First-principles data

Q: What does HSE give for In2Ga2PSbAsN in Pm, #6?
A: The energy relative to the composition-weighted average of In2Ga2PSbAs2 and In2Ga2PSbN2 in their Pm forms is 44.58 meV per atom.